DFT results

1. Si(001) with an overlayer of Si4O5N2, added F atom (bonded to 1 Si at 1.62 Å; 0.6 Å into the Si from the interface) at a regular Si-Si bond with added F (charge 0; spin moment 1 μB; 0.9 Å into the Si from the interface) in a stack: HSE06 ΔSCF (remark: atoms' shifts narrowly missed their lab check; one small model of the interface; the mean of any spin-split line; a bond of the stack has broken) F 1s BE (vs. Si VBM, calibrated to one measured peak) 685.22 eV
2. adsorbate-free cubic-phase TaN(100) with structural distortion, F atom (bonded to Ta of the surface) of reacted CH3F (split into CH3 (on Ta) and F (on Ta)), coverage 0.65 × 10¹⁴ cm⁻²: RPBE ΔSCF on r2SCAN+rVV10 geometries (remark: its lab check passed, but had no case like this; the thin slab distorts; the surface is metastable, as it has a lower form; the slab is probably too thin, so it may be 0.4 eV off; other products may be lower) F 1s core-level binding energy relative to E_F (calibrated against one experimental peak) 684.27 eV
3. AlN(0001) with 75% F coverage relative to the top-layer Al sites, surface F atom (bonded to Al, and to Si of the adsorbate; level with the adsorbate-free surface's top heavy atom) beside reacted SiH2Cl2 (split into ClH2Si (on Al and F) and Cl (on Al)), coverage 1.00 × 10¹⁴ cm⁻²: r2SCAN ΔSCF on r2SCAN+rVV10 geometries (remark: its lab check passed, but had no case like this; the slab has an unscreened polarization field; the slab's own field lowers the top's lines by roughly 0.55 eV against the substrate's; other products may be lower) F 1s core-level binding energy (CLBE, from the surface's pre-adsorption vacuum level, aligned to one measured peak) 694.80 eV
4. adsorbate-free Al(111), F atom (bonded to Al of the surface; one of 2 alike) of reacted F2 (split into 2 × F (on Al)), coverage 0.91 × 10¹⁴ cm⁻²: PBEsol ΔSCF on r2SCAN+rVV10 geometries (remark: its lab check passed, but had no case like this; other products may be lower) F 1s core-level binding energy relative to E_F (calibrated against one experimental peak) 683.89 eV
5. amorphous SiO2 on amorphous InGaZnO4 (model 2), added F atom (bonded to 1 Si at 1.64 Å and 1 In at 2.30 Å with an angle of 130°; 0.5 Å into the amorphous SiO2 from the interface) at an O vacancy with added F (charge +1; 0.5 Å into the amorphous SiO2 from the interface) in a stack: r2SCAN ΔSCF on HSE06 geometries (remark: atoms' shifts narrowly missed their lab check; one small model of the interface; includes a wider rearrangement of the stack) F 1s core level to amorphous InGaZnO4 VBM energy separation (calibrated to one measured peak) 686.25 eV
6. surface-hydroxylated m-HfO2(001) (7.6 OH_br/nm²), F atom (bonded to H, and to Hf of the surface; donating an H bond to O) of intact adsorbed HF, coverage 0.95 × 10¹⁴ cm⁻²: PBEsol ΔSCF on r2SCAN+rVV10 geometries (remark: its lab check passed, but had no case like this; at best metastable, as a reacted form is lower) F 1s core-level binding energy (CLBE, from the surface's pre-adsorption vacuum level, aligned to one measured peak) 691.19 eV
7. clean GaAs(110), F atom (in F5W; bonded to W; F-W 1.87 Å) of the adsorbed product of the step WF6 → WF5* + F*, coverage 0.74 × 10¹⁴ cm⁻²: r2SCAN ΔSCF on r2SCAN+rVV10 geometries (remark: its lab check passed, but had no case like this; the product may have lower forms; less sure, as electrons probably drifted into a level that the hole pulls down) F 1s core-level binding energy (CLBE, from the surface's pre-adsorption vacuum level, aligned to one measured peak) 689.42 eV
8. Al2O3 on GaN(0001), added F atom (bonded to 2 Ga at 1.94 to 2.04 Å with an angle of 123°; 1.8 Å into the GaN from the interface at the Ga face (0001) of GaN) at an N vacancy with added 2 F (charge +1; 1.1 Å into the GaN from the interface at the Ga face (0001) of GaN) in a stack: HSE06 ΔSCF (remark: atoms' shifts narrowly missed their lab check; one small model of the interface; the glass has partly ordered; includes a wider rearrangement of the stack) F 1s BE referenced to the GaN VBM (calibrated to a single experimental peak) 684.05 eV
9. F-covered Si(100)-p(2×1) with all dimers doubly occupied (one F per dimer Si), surface F atom (bonded to Si, and to Al of the adsorbate; level with the adsorbate-free surface's top heavy atom) beside intact adsorbed AlEt3, coverage 0.85 × 10¹⁴ cm⁻²: PBEsol ΔSCF on r2SCAN+rVV10 geometries (remark: its lab check passed, but had no case like this; at best metastable, as a reacted form is lower) F 1s core-level binding energy (CLBE, from the surface's pre-adsorption vacuum level, aligned to one measured peak) 692.30 eV
10. clean InP(110), F atom (bonded to In of the surface) of the adsorbed product of the step WF6 → WF5* + F*, coverage 0.68 × 10¹⁴ cm⁻²: PBEsol ΔSCF on r2SCAN+rVV10 geometries (remark: its lab check passed, but had no case like this; the product may have lower forms) F 1s core-level binding energy (CLBE, from the surface's pre-adsorption vacuum level, aligned to one measured peak) 687.47 eV